rhombohedral Sb [R3̄m] (-2.25% uniaxial strain along [1-100]) was studied in PBE, where its mean transverse strain equals 0.812 %.
Co2Ni2CuPd [P3m1] (-2% uniaxial strain along [0001]) was studied in PBE, where its mean transverse strain equals 0.508 %.
Within r²SCAN, intermetallic Mg₂Cu [P6₂22] (-1% uniaxial strain along [1-100]) is found to have a mean transverse strain of 0.292 %.
Within PBE, SrC₂-I (+3% uniaxial strain along [001]) is found to have a mean transverse strain of -0.439 %.
anatase-type SnO2 [I41/amd] (+1% uniaxial strain along [001]) was studied in LDA, where its mean transverse strain equals -0.307 %.
Within r²SCAN, intermetallic Li₄NiHg₂Sn [R3m] (+0.8% uniaxial strain along [0001]) is found to have a mean transverse strain of -0.157 %.
ZrTiN2 [R-3m] (-2.4% uniaxial strain along [11-20]) was studied in PBE, where its mean transverse strain equals 0.618 %.
niobium molybdenum sulfide (NbMoS₄) [P6̄m2] (+0.75% uniaxial strain along [11-20]) was studied in PBE+D3(BJ), where its mean transverse strain equals -0.143 %.
RhCo [R-3m] (-1% uniaxial strain along [1-100]) was studied in PBEsol, where its mean transverse strain equals 0.267 %.
Within r²SCAN, Ba2FeNbO6 [P4/mmm] (+1.2% uniaxial strain along [001]) (remark: not the ground state) is found to have a mean transverse strain of -0.275 %.
NiAs-type MoN [P6₃/mmc] (+1.5% uniaxial strain along [0001]) was studied in PBEsol, where its mean transverse strain equals -0.397 %.
PbZnSnSe4 [I-4] (-2% uniaxial strain along [001]) was studied in r²SCAN, where its mean transverse strain equals 0.512 %.